First-principles data

According to r2SCAN+rVV10, monoclinic (P21/c) HfO2 with Cd on 6.25% of the cation sites and compensating vacancies on 3.12% of the O sites (stress-free, one quasi-random Hf30Cd2O62 cell) has a mean atomic charge of Cd from Bader analysis of 1.33 e, a mean atomic charge of Hf from Bader analysis of 2.72 e and a mean atomic charge of O from Bader analysis of -1.36 e.